First-principles data

Q: What does r²SCAN give for the (11-20) surface plane of zirconium indium nitride (Zr2InN) (R-3m, no. 166) (9.8 Å film)?
A: The work function Φ is 3.33 eV.

Q: What does HISS give for Pt2Sn3 intermetallic (P6_3/mmc, no. 194)?
A: The electronic DOS in a window of about ±0.4 eV centered on the Fermi energy is 0.239 states/eV per atom.

Q: What does revTPSS give for RuB2 (Pmmn)?
A: The electronic DOS in a window of about ±0.4 eV centered on the Fermi energy is 0.242 states/eV per atom.

Q: What does HSE give for the (11-20) surface of AuAg4In (P3m1) (5.9 Å film) (remark: doubtful: it includes the strain energy of another functional's geometry)?
A: The specific surface energy is 0.72 J/m².

Task: estimate the GGA-PBEsol result for Co on the Ir site (Co_Ir) in IrSn intermetallic (P-3m1, no. 164) (1 in 18).
Answer: electronic DOS in a window of about ±0.4 eV centered on the Fermi energy 0.487 states/eV per atom

Task: estimate the HSE result for the (001) surface plane of TaPt2 intermetallic (I4/mmm, no. 139) (16.8 Å film).
Answer: electronic DOS in a window of about ±0.2 eV centered on the Fermi energy 0.342 states/eV per atom

Task: estimate the GGA-PBEsol result for Sc2PN (P4/mmm, no. 123).
Answer: electronic DOS in a window of about ±0.4 eV centered on the Fermi energy 0.098 states/eV per atom, Voigt–Reuss–Hill shear modulus 95.73 GPa, aggregate Young's modulus Y (VRH) 231.4 GPa, enthalpy of mixing ΔH_mix from the Fm-3m end members ScN and ScP 404.4 meV per atom, ν (Hill average) 0.209 and polycrystalline P-wave velocity 8.295 km s⁻¹

Task: estimate the r²SCAN+rVV10 result for Mg on the Ta site (Mg_Ta) in CuAl2-type NiTa2 (1 in 16).
Answer: electronic DOS in a window of about ±0.4 eV centered on the Fermi energy 0.838 states/eV per atom

Q: What does GGA-PBEsol give for neutral antisite Pt on the Rh sublattice (Pt_Rh) in Rh2PtSn intermetallic (P4/mmm, no. 123) (32-atom cell)?
A: The electronic DOS in a window of about ±0.4 eV centered on the Fermi energy is 0.814 states/eV per atom.

Q: What does DFT-LDA give for Ru6IrAg (P4/mmm)?
A: The electronic DOS in a window of about ±0.4 eV centered on the Fermi energy is 1.190 states/eV per atom.

Task: estimate the MVS result for the (010) surface of K2PbSSe (P21/m) (6.5 Å film).
Answer: electron affinity (EA) 1.08 eV

Q: What does r²SCAN give for a neutral vacancy on the Zn sublattice (V_Zn) (5-fold site) in Ca2Zn3Ga4Al intermetallic (P-4m2, no. 115) (40-atom cell)?
A: The electronic DOS in a window of about ±0.4 eV centered on the Fermi energy is 0.300 states/eV per atom.